Computed values

compound	symmetry	theory	result
tetragonal Ba5Tl2Bi	I4/mcm, #140	r2SCAN+rVV10	calculated band gap 0.0 eV
monoclinic TaNBr	P21/m, #11	r2SCAN+rVV10	volume 19 Å³ per atom